First-principles data

KNbCl6 (potassium hexachloroniobate(V)) in F-43m, no. 216, +2.4% (001) biaxial strain; HSE06; theoretical minimum vertical band gap: 3.024 eV